wurtzite aluminium nitride (P6₃mc, hexagonal), Mg incorporated on the Al sublattice adjacent to a vacancy on the N sublattice, charge +1, spin 1/2, about Cs symmetry, nucleus: Al with 4 N at 1.86 to 1.92 Å, 2.97 Å from the atom with the most spin, mean of 2 alike | HSE | ²⁷Al quadrupolar coupling constant -3.48 MHz | asymmetry parameter η 0.87 | N↑ − N↓ in the atom's Voronoi cell 0.004 electrons | site-projected net spin of s character (PAW sphere) 0.001 electrons | atomic p spin population ρ_p (PAW sphere) 0.001 electrons
(10-14) MgCl₂, ligand transfer Cl* + Sn(acac)2 → acac* + SnCl(acac), which hands acac to a top Mg atom (originally bonded to 5 Cl), periodic surface cell, 1.56 nm² in area | r²SCAN+rVV10 (remark: this method missed its lab check on barriers; a lower path may exist; a more strongly bound state lies off this path) | effective activation energy E_a,eff (largest uphill climb from any state to a later one, desorption included) 1.09 eV
ferroelectric orthorhombic hafnium(IV) oxide, Zr incorporated on the Hf sublattice adjacent to the O self-interstitial, charge +1, spin 1/2, about C1 symmetry, nucleus: O with 2 Hf at 2.04 to 2.15 Å and 1 Zr at 2.18 Å, 2.44 Å from the atom with the most spin | HSE (remark: this charge is never the stable one; the electron may be partly the host's own) | atomic p spin population ρ_p (PAW sphere) 0.037 electrons
HfN(100) surface carrying 7.4 adsorbed fluorine atoms per nm², with no adsorbates beforehand, reaction 1/2 F2(g) → F(surface), periodic surface cell, 0.81 nm² in area | r²SCAN+rVV10 (remark: not checked against measurements; r2SCAN+rVV10's magnetism here may be an artefact) | average ΔE of reaction over the coverage range from zero to the present coverage -5.34 eV | average ΔE of reaction over the coverage range from 4.9 per nm² to the present coverage -5.04 eV
amorphous-phase ZrF₄, top Zr atom (originally bonded to 6 F) carrying 1 NMe2 (the surface has 1 F fewer), periodic surface cell, 1.39 nm² in area | r²SCAN+rVV10 (remark: one site of one small amorphous model) | q_Bader(Zr) 2.73 e | Q_Bader(ligands, total) -0.39 e | Δz of the Zr atom (positive outward) 0.01 Å | minimum Zr-surface bond length 2.03 Å | number of surface bonds retained by the Zr atom 5
ligand-exchange pathway from SiHCl₂CH₂CH₃ + Zn(C₂H₅)₂ to SiCl₂(CH₂CH₃)₂ + ZnH(C₂H₅) in the gas phase | transition-state theory with Eckart tunneling on PW6B95-D3(BJ)//ωB97X-D3(BJ) (remark: not checked against measurements) | log10 rate constant (cm3 molecule-1 s-1, 100 °C, high-P limit) -31.2 | log10 rate constant (cm3 molecule-1 s-1, 200 °C, high-P limit) -28.1 | log10 rate constant (cm3 molecule-1 s-1, 300 °C, high-P limit) -26.0 | log10 rate constant (cm3 molecule-1 s-1, 400 °C, high-P limit) -24.6
a 6-atom Sb cluster on bare Ge(100), with buckled dimers (p(2×2)), lowest form found, unreacted with the surface | GGA-PBEsol (remark: the same calculation in r2SCAN+rVV10 missed its lab check) | binding energy per atom relative to free atoms (positive = bound) 3.43 eV | energy cost of dividing into two surface-bound clusters with 4 and 2 atoms -0.03 eV | energy cost of dividing into two surface-bound clusters with 3 and 3 atoms 1.14 eV
cubic ordered AlSb₀.₁₂₅As₀.₈₇₅ (F-43m, cubic), I incorporated on the Sb sublattice, ordered structure, atoms exchanged with the bulk elements | r²SCAN with HSE06 band edges (remark: not checked against measurements) | E_form (E_F at midgap) 0.90 eV | most stable charge state with the Fermi level at midgap 2 e
reaction MoO2(acac)2* + O* → MoO2(acac)* + CH3C(O)2CHC(CH3)O* on Mo(110) precovered with 4.6 O per nm², 1.75 nm² cell, acac: acetylacetonate | harmonic transition-state theory on rev-vdW-DF2 (remark: this method missed its lab check on clean surfaces' barriers; the barrier may be too high, as the path starts above the reactants' lowest state; the path may rise further; only an estimate, as no saddle converged; may be too fast, as any rise to the separated fragments isn't counted) | common logarithm of the rate constant of the forward reaction in s⁻¹ per site, at 200 °C and unit coverages -17.4 | common logarithm of the rate constant of the forward reaction in s⁻¹ per site, at 300 °C and unit coverages -12.0 | common logarithm of the rate constant of the forward reaction in s⁻¹ per site, at 400 °C and unit coverages -8.2
silicon-doped, cation-deficient AlN, hexagonal BN-like polymorph with planarity enforced, 6.25% dopant and 2.08% compensating vacancies on cation sites, Al₄₄Si₃N₄₈ SQS supercell, one configuration, coherent with wurtzite (0001) at +3% biaxial strain | r²SCAN+rVV10 (remark: not checked against measurements) | lattice constant a 3.188 Å | c-axis lattice constant 4.255 Å
dissociative ionization of gaseous TaF₄(NiPr₂) into TaF₃(NiPr₂) + F⁺ + 2 e⁻ by electron impact | B2GP-PLYP-D3(BJ)//ωB97X-D3(BJ) (remark: not checked against measurements) | 0 K thermochemical threshold energy 23.44 eV
thermal ALD of NiSi on Ni/Si-terminated NiSi(010) (axes b < a < c) from Ni(dmap)2, then SiH4, then H2, doses: 10 Pa for 2 s then 100 Pa for 10 s then 100 Pa for 10 s, with 5 s purges, dmap: 1-dimethylamino-2-propoxide | a mean-field microkinetic model on optB88-vdW//rev-vdW-DF2 (worse than guessing on published processes) (remark: this model missed its lab check; growth from the precursor alone may be false; the precursor already loosens a ligand as it lands; the model has no sink for the precursor's carbon, so any that stays limits growth; saturation is unsure, as dense layers rebuild the surface; unlimited, CVD-like growth from an endless supply of gas, off the film's composition, with solid C favoured; the amount may depend on the film's assumed reach) | net Ni GPC at 200 °C 44 atoms/nm² | net Si GPC at 200 °C 87 atoms/nm² | net Ni GPC at 300 °C 59 atoms/nm² | net Si GPC at 300 °C 120 atoms/nm²
dissociation of adsorbed SiH₃N(CH₃)₂ into SiH₂N(CH₃)₂* and H* on Si-terminated NbSi₂(10-12) bearing 3.9 N(CH₃)₂ per nm², slab area 1.53 × 10⁻¹⁴ cm² per cell | r²SCAN+rVV10//rev-vdW-DF2 (remark: the same calculation in rev-vdW-DF2 missed its lab check on clean surfaces' barriers; the layer rearranges into a higher form than its reference, and a lower one may exist; getting through the layer probably has a higher barrier; no saddle, as the path falls straight to the products; the top lies below the separated reactants or products) | highest energy on the proposed pathway, relative to the vapor-phase reactant -0.56 eV
amorphous SiO₂ slab bearing 4.1 OH per square nanometer of surface, band of the antisymmetric deformation of CH3 bonded to C (mixed with the scissor of CH2 bonded to two C; 2 modes per cell) at the reacting site before the step O-H* + O-Si(nPr)Cl2* → (O)2Si(nPr)Cl* + HCl (earlier: Si(nPr)Cl3 binds at O-H and loses Cl as HCl), computational cell 1.5 nm² in area | rev-vdW-DF2 (remark: such values missed their lab check in r2SCAN+rVV10; one small patch, and a learned potential made the glass) | intensity-weighted mean harmonic frequency 1444 cm^-1
amorphous gallium-zinc oxide (5:1 Ga:Zn), O atom (bonded to 3 Ga at 1.86 to 1.90 Å) (the 3rd highest in coupling of 3 such), sample 7, generated by quenching, no defect introduced | r²SCAN with semicore states (remark: such values missed their lab check; a learned potential made the glass) | oxygen-17 quadrupolar coupling C_Q 5.63 MHz
amorphous In-Ga-Zn oxide (In:Ga:Zn = 1:1:4), O atom (bonded to 1 Ga and 3 Zn; 2.94 Å from the defect) at an O vacancy with one H 2.1 Å away (charge -1; as H on metal; the missing O was bonded to 1 Ga and 2 Zn; the metals nearest to the vacant site are Ga at 1.5 Å, Zn at 1.6 Å, Zn at 1.9 Å, Ga at 3.3 Å and Zn at 3.4 Å) | r²SCAN (remark: not checked against measurements; a learned potential made the glass; it may ionize in a larger cell; metals trap two of the electrons, and in HSE06 such forms are almost never as stable as charge +1; without the cell's charged background, about 0.2 eV higher per unit of positive charge; with the core hole its sign may differ) | initial-state O 1s core-level binding energy shift relative to the O average in the defect-free film 0.28 eV | initial-state O 1s core-level shift (CLS) from the same atom's binding energy in the pristine structure 0.02 eV
aqueous cleavage of the Sn-O bond of Sn(OH)3-OZn(OH)(H2O)2 (a cluster model of an oxide of In, Ga, Zn or Sn, such as IGZO or ITO) by water, hydrolytic cleavage in neat water with 3 additional explicit waters | ωB97M-V/SMD//B3LYP-D4 (remark: this method missed its lab check; includes the metal's uptake of water; the metal may hold too few waters; forms with a further bridge, which can be much lower, were left out) | ΔG(separated reactants → product complex) at 25 °C -72.8 kJ mol⁻¹
layered hexagonal (held flat) AlN with Zn on 16.7% of the cation sites and Si on 16.7% of the cation sites, clamped to the wurtzite phase's (0001) plane at 0% biaxial strain, one quasi-random Al32Zn8Si8N48 cell | r²SCAN (remark: not checked against measurements) | lattice constant a 3.103 Å | c-axis lattice constant 4.640 Å
hydroxylated wurtzite ZnO(0001), with 5.6 bridging OH per nm², surface Zn atom (bonded to 3 O, and to N of the adsorbate; 1.1 Å below the adsorbate-free surface's top heavy atom) beside the adsorbed product of the step O-H* + Sn(iPr)(NMe2)3 → O-Sn(iPr)(NMe2)2* + HNMe2, coverage 0.92 per nm² | PBEsol ΔSCF on r²SCAN+rVV10 geometries (remark: its lab check passed, but had no case like this; the slab has an unscreened polarization field; the slab's own field lowers the top's lines by roughly 0.2 eV against the substrate's; the product may have lower forms) | Zn 2p3/2 CLS relative to the substrate component 0.00 eV
a regular As-As bond near the interface of Al2O3 on As-terminated In0.5Ga0.5As(001), 1.2 Å into the In0.5Ga0.5As from interface 1, the upper As-terminated (001) face of In0.5Ga0.5As against Al2O3, total charge 0, reaction: among the atoms of As-As + HCl, a step that breaks As-As and As-H and forms As-As and As-H | RPBE (remark: one path at one site in one model; a more direct path may be much lower; not checked against measurements) | transition-state energy relative to the isolated neutral site and gas-phase HCl 1.61 eV
(0001)-oriented α-Al₂O₃ with its surface hydroxylated to 15.3 bridging OH per nm², C atom (in a molecule with no bond to the surface; bonded to 3 C and Ru; one of 2 alike) of intact adsorbed tricarbonyl(2,3-dimethylbutadiene)ruthenium, adsorption density 0.73 nm⁻² | r²SCAN ΔSCF on r²SCAN+rVV10 geometries (remark: not checked against measurements) | core-level C 1s binding-energy shift (relative to C bonded to 3 C and Ru in gaseous Ru(dmbd)(CO)3) -1.34 eV | initial-state part of the C 1s shift (relative to C bonded to 3 C and Ru in gaseous Ru(dmbd)(CO)3) -0.60 eV | final-state (screening) part of the C 1s shift (relative to C bonded to 3 C and Ru in gaseous Ru(dmbd)(CO)3) -0.74 eV
[FeI₂(H₂O)₄]+ in water, octahedral coordination, spin sextet | B3LYP-D4/C-PCM with no outer waters | length of the O–H bond to the most positive H atom 0.972 Å | vibrational zero-point energy 262.8 kJ mol⁻¹ | coordination number of iron 6
tetragonal Ru₂Al₃ (I4/mmm, tetragonal), freestanding 0.44-nm-thick (110)-oriented thin film, 2-atomic-layer film with current flowing along [1-10] at 300 K | PBEsol on rescaled r²SCAN geometries (remark: not checked against measurements; functionals differ widely on its moments) | ballistic conductance divided by width (G_b/W) 5.11 G₀/nm | ballistic Landauer conductance per cross-sectional area G/A 0.912 ×10¹⁵ S/m² | ballistic conductance per unit area relative to bulk 1.76 | conductivity ratio σ/σ_bulk assuming equal, constant relaxation times 1.15
N-vacancy defect near the interface between Si₃N₄ and GaN(1-100), 3-coordinated site (all Si) in amorphous Si₃N₄, 5.2 Å away from interface 2 | HSE (remark: one site in one model) | net spin polarization N↑ − N↓ in charge state +1 0.00 μB | d_min(Si–Si) across the vacancy, q = +1 2.62 Å
amorphous GeS2, one CH4 molecule, at one cell's bottleneck, centred 2.38 Å from the nearest atom of the undisturbed glass, closest contact H to S 2.37 Å, at the transition state | r²SCAN+rVV10 (remark: a learned potential made the glass; the top is approximate, as no saddle converged) | q_Bader(molecule) -0.02 e | longest intramolecular bond length 1.091 Å | largest shift in position of a host atom 0.69 Å | strain energy E_strain of the host glass 0.49 eV
regular Si-Si bond with added NH near the interface of Si4O5N2 on Si(001), 0.1 angstroms inside the Si₄O₅N₂ (amorphous) from interface 2 | r²SCAN (remark: one site in one model; one charge is only metastable; a lower structure may be missing; the same calculation in HSE06 missed its lab check) | thermodynamic transition level ε(+2/+1) relative to the Si valence band maximum -0.07 eV
single Ge vacancy in the near-interface region of HfO₂ on (001)-oriented Ge, 7.5 Å into the Ge from interface 1, upper (001) face of Ge against HfO₂, site bonded to 4 Ge, E_F at the Ge VBM, vs. Ge | HISS (remark: one site in one model; includes a wider rearrangement of the stack; not checked against measurements) | E^f (q = +1) 3.71 eV
monoclinic zirconium(IV) oxide (P2₁/c, monoclinic), N incorporated on the O sublattice adjacent to the F interstitial, charge -1, spin 1/2, on the O site with 3 Zr at a mean 2.09 Å, about C1 symmetry, nucleus: Zr with 6 O at 2.07 to 2.35 Å, 1 N at 2.13 Å and 1 F at 2.54 Å, 2.13 Å from the atom with the most spin | PBEsol on HSE06 geometries (remark: this charge is never the stable one; the isotropic part lacks core polarization) | b(⁹¹Zr) (axial hf coupling, A∥ = a + 2b) -1.95 MHz
Ca-doped rock-salt BaO (2 Ca replacing Ba in 16 formula units), one quasi-random cell, stress-free, space group Fmm2, pseudocubic axes a ≤ b ≤ c | DFT-LDA (remark: the same calculation in PBEsol on the r2SCAN+rVV10 structure missed its lab check) | ε_∞ along a 4.33 | electronic dielectric constant ε_∞ along b 4.33 | optical permittivity ε_∞ along c 4.28
deprotonation of [NbO(C₂H₃O₂)(OH)₂(H₂O)₂] to [NbO(C₂H₃O₂)(OH)₃(H₂O)]⁻ and H⁺ in aqueous solution, ligand, in any protonation state: acetate | PBE0-D3(BJ)/SMD//B3LYP-D4 with 12 explicit outer waters (remark: the same calculation in ωB97M-V/SMD missed its lab check; the method's mean absolute error on like measurements is 2.2 log units) | pKa value at 25 °C 3.2
reaction AlI* → Al* + I* on Al/Co-terminated CoAl(110) precovered with 5.5 P per nm², slab area 0.91 × 10⁻¹⁴ cm² per cell | RPBE//rev-vdW-DF2 (remark: this method puts whole depositions too far uphill; the program warned about an electronic state) | surface reaction energy ΔE, each adsorbate in its own cell 1.19 eV
uncovered, distorted (100) face of TaN in its cubic phase, surface Ta atom (bonded to 5 N, and to F of the adsorbate; 0.5 Å below the adsorbate-free surface's top heavy atom) beside reacted CF3 (split into CF2 (on Ta) and F (on Ta)), adsorption density 0.65 nm⁻² | r²SCAN ΔSCF on r²SCAN+rVV10 geometries (remark: its lab check passed, but had no case like this; the thin slab distorts; the surface is metastable, as it has a lower form; the slab is probably too thin, so it may be 0.4 eV off; other products may be lower) | Ta 4f7/2 CLS relative to the substrate component 0.32 eV | Ta 4f7/2 core-level shift excluding final-state screening, relative to the same line of the substrate 0.19 eV | final-state contribution to the Ta 4f7/2 core-level shift relative to the substrate peak 0.13 eV